Computed values

Q: What does G0W0@PBEsol give for Hf3SiC2 [P6_3/mmc] (start: PBEsol)?
A: The electron lifetime at 2 eV (G0W0 on PBEsol) is 10.6 fs, the inelastic mean free path λ for electrons at 2 eV from one-shot GW with a PBEsol starting point is 5.0 nm, the PBEsol+G0W0 quasiparticle lifetime of holes 2 eV below the Fermi level is 15.9 fs, the hole λ_inel (2 eV, G₀W₀ on PBEsol) is 5.2 nm and the inelastic mean free path λ for electrons at 5 eV from one-shot GW with a PBEsol starting point is 1.1 nm.

Task: estimate the G0W0@PBEsol result for Ti3Co20B6 [Fm-3m].
Answer: electron lifetime at 2 eV (G0W0 on PBEsol) 5.2 fs, inelastic mean free path λ for electrons at 2 eV from one-shot GW with a PBEsol starting point 0.7 nm, inelastic mean free path λ for electrons at 5 eV from one-shot GW with a PBEsol starting point 0.6 nm, PBEsol+G0W0 quasiparticle lifetime of holes 2 eV below the Fermi level 2.2 fs, hole λ_inel (2 eV, G₀W₀ on PBEsol) 0.2 nm and majority-to-minority electron IMFP ratio λ↑/λ↓ at 2 eV from G₀W₀ with a PBEsol starting point 2.16